Calculated properties

CH₃OH on Mo(110) with 2.9 preadsorbed (CH₃)₃CN per nm², 1.75 nm² cell by rev-vdW-DF2 → net charge of the adsorbed species by Bader analysis -0.08 e, adsorption-induced work function shift Δφ -0.18 eV, wavenumber of the stiffest harmonic adsorbate mode 3197 cm⁻¹
reaction AlH3(N(CH3)3)* → AlH2(N(CH3)3)* + H* on Al/Ir-terminated IrAl(110) precovered with 2.9 PF3 per nm², 1.02 nm² cell by optB88-vdW//rev-vdW-DF2 (remark: the same calculation in rev-vdW-DF2 missed its lab check on clean surfaces' barriers; a bond is so stretched that an adsorbate may be little more than its pieces; it may split as it lands) → activation barrier relative to the adsorbed reactant 0.23 eV
the aqueous cleavage of the Si-Si bond of Si(SiH3)(OH)2-SiH3 (a cluster model of silicon) by water, no further explicit waters, etchant at 1 mol/L, direct path with no adduct by ωB97M-V/SMD//B3LYP-D4 (remark: this method missed its lab check) → gas-phase ΔEel part of the activation Gibbs energy at 25 °C 129.5 kJ mol⁻¹, solvation part of ΔG_act (continuum model, T = 25 °C) -26.5 kJ mol⁻¹, zero-point energy contribution to the Gibbs free energy of activation at 25 °C 5.8 kJ mol⁻¹, thermal contribution to the activation enthalpy (excluding zero-point energy) at 25 °C -3.2 kJ mol⁻¹, −TΔS contribution to ΔG‡ at 25 °C 29.3 kJ mol⁻¹
amorphous SrTiO3, reaction Sr-O + H2 → Sr-H + H-O of one molecule with one Sr-O bond, at one 2.47 Å bond picked for a low product, with the attacked Sr bonded to 8 O, and the leaving O to 1 Ti and 2 Sr at angles of 102° and 117° to the bond by transition-state theory on r2SCAN+rVV10 (remark: not checked against measurements; a learned potential made the glass; other bonds change too; reducing the cations instead may be far more favourable; the attacked bond doesn't fully break; a higher saddle may lie on the way; no tunnelling or back reaction) → log10 of the pre-exponential factor in s⁻¹ at 25 °C, including the zero-point contribution 14.0, log10 of the pre-exponential factor in s⁻¹ at 400 °C, including the zero-point contribution 13.2, log10 of the pre-exponential factor in s⁻¹ at 900 °C, including the zero-point contribution 12.9